Computed values

DFT-HSE06 predicts that a C atom occupying a P lattice site (C_P) in paraelectric SnPS3 (1-in-8 replacement) has a theoretical maximum gap around the Fermi energy of 2.147 eV and a theoretical energy gap between occupied and unoccupied states of 0.000 eV.
HSE06+D3(BJ) gives a 2D sheet of Hf2Zr2SnS10 (#12) (2L) a theoretical minimum direct band gap of 2.201 eV and an orientationally averaged effective hole mass (harmonic average) of 0.431 m_e.
r2SCAN+SOC predicts that the (001) surface of MgAgCu (P4/nmm) (10.0 Å film) has a work function φ of 4.1 eV.
HSE12s gives an As atom occupying a Ge lattice site (As_Ge) (next to 2 Ge, 4 Hf and 3 Zr) in HfZrGe2 (#26) (1-in-16 replacement) an electronic DOS in a window of about ±0.4 eV centered on the Fermi energy of 0.269 states/eV per atom.
optB88-vdW gives the neutral Sr vacancy (V_Sr) in SrScSb (#129) (24-site supercell) an electronic DOS in a window of about ±0.4 eV centered on the Fermi energy of 1.115 states/eV per atom.
DFT-PBEsol predicts that the Ca3Pd2Au(010) surface (#65) (film thickness 14.8 Å) (remark: doubtful) has an electronic DOS in a window of about ±0.2 eV centered on the Fermi energy of 0.370 states/eV per atom.
DFT-r2SCAN predicts that BaCa3Ru4O12 (#6) (remark: doubtful) has a magnetization M of 0.4 Bohr magnetons per atom.
AK13 gives Rb2In2SeS3 (#6) (remark: doubtful) an effective mass of electrons of 0.61 m_e.
rev-vdW-DF2 gives a neutral C interstitial (C_i) in Pd3Al (#140) (32-atom supercell, Al-rich conditions) (remark: doubtful: it includes the strain energy of another functional's geometry) a defect formation enthalpy ΔH_f of 1.4 eV.
DFT-r2SCAN gives NbTi3O8 (#8) an electronic DOS in a window of about ±0.4 eV centered on the Fermi energy of 0.525 states/eV per atom.
r2SCAN-L predicts that ZrPtSe2Te2 (Cm) has an electronic DOS in a window of about ±0.2 eV centered on the Fermi energy of 0.181 states/eV per atom.
DFT-PBEsol predicts that MnGa3 (Fmmm) has a Debye temperature (elastic) of 297.7 K.